Calculated properties

When Sr6PtP2N in #14 is calculated with r2SCAN+rVV10, the shortest Sr–N distance is 2.58 Å, the shortest Sr–Pt distance is 2.95 Å and the shortest Sr–P distance is 3.04 Å. When holes in TiFe4Si3 in P4/mmm is calculated with HSE06 with spin–orbit coupling, the (PF/τ)_max (900 K) is 57 ×10¹⁰ W/(m K² s).